With rSCAN, we obtain for Bi₃Fe₄Ta₄Sb (space group P4̄3m) an electron effective mass of 0.38 m_e.

Calculations on a two-dimensional crystal of Sn₂HfS₆ with PBE yield an electron affinity of 5.63 eV.